First-principles data

Within r²SCAN, CoK$_2$O$_2$ (No. 14) is found to have an atomic volume of 18.7 A^3/atom.

The (110) surface of BaPt3Si (P4mm) was studied in r²SCAN, where its electron work function equals 3.76 eV.

Li$_2$MgS$_4$Sn (No. 82) was studied in TASK, where its calculated E$_g$^dir − E$_g$ (TASK) equals 0.03 eV.

Within G0W0@r2SCAN, before the exciton, La$_2$STe$_2$ (No. 62) is found to have a calculated G₀W₀ quasiparticle gap (excitonic effects neglected) of 0.95 eV.

Within r2SCAN+rVV10, Hf3Te2 (I4/mmm) is found to have a G-modulus of 38 GPa and a Young's modulus of elasticity of 94 GPa.

InSc (No. 123) (temperature: 1600) was studied in PET-OMat, by classical dynamics, where its linear thermal expansivity α averaged over 300–1600 K in MD with a foundation potential equals 22.8 10⁻⁶/K.

Within r2SCAN+rVV10, B$_2$H$_8$Na$_3$ (No. 166) (remark: the crystal is unstable) is found to have a reaction energy for H$_2$ evolution of 0.66 eV per molecule.

HgP$_2$Sr$_2$ (No. 139) was studied in AFQMC on cohesion (with the RPA's size correction), where its E$_{coh}$ (AFQMC) equals 3.093 eV per atom and its correlation fraction of the cohesive energy (E$_{coh}$^corr/E$_{coh}$) equals 44 %.

CaNbO$_3$(2 1 0) (No. 62) was studied in GGA-PBEsol, where its surface formation energy equals 1.42 J/m^2.

Within r²SCAN, brownmillerite Al$_2$Ca$_2$O$_5$ is found to have a bulk modulus of 155 GPa.

Within r²SCAN, layered perovskite LaNaO$_4$Ti is found to have a density of 4.91 g/cm3, a signed distance to the hull of all other phases (positive above) of 2 meV atom⁻¹ and a cohesive energy per atom of 6.25 eV per atom.

ZrV2O6 (Cm) was studied in r2SCAN+U, where its magnetic moment equals 0.00 μB per atom.

MgNi2O4 (I41/amd) was studied in r²SCAN, where its calculated band gap equals 0.00 eV.

Within r²SCAN, CaFe2Si2 (I4/mmm) is found to have a density of 4.37 g/cm3, a signed distance to the hull of all other phases (positive above) of 33 meV atom⁻¹, a cohesive energy per atom of 4.50 eV per atom and a total DOS at the Fermi energy of 0.37 per eV per atom.

Co$_5$Ga$_4$Mn (No. 123) was studied in r²SCAN, where its density equals 8.92 g/cm3, its signed distance to the hull of all other phases (positive above) equals 13 meV atom⁻¹, its cohesive energy per atom equals 4.02 eV per atom and its total DOS at the Fermi energy equals 0.35 per eV per atom.

The (10-10) surface of Fe6Co (R-3m) was studied in r²SCAN, where its surface formation energy equals 2.70 J/m^2.